Calculated properties

NiCuSb2 (space group P-3m1), r2SCAN structure by HSE06 + Boltzmann transport with a constant mean free path (remark: not checked against measurements) → transverse orbital magnetoresistance Δρ/ρ (averaged over three axes, with field times mean free path at 100 T nm) 1.2 %, transverse orbital magnetoresistance Δρ/ρ (averaged over three axes, with field times mean free path at 1000 T nm) 34 %, longitudinal orbital magnetoresistance Δρ/ρ (averaged over three axes, with field times mean free path at 100 T nm) 0.71 %, longitudinal orbital magnetoresistance Δρ/ρ (averaged over three axes, with field times mean free path at 1000 T nm) 20 %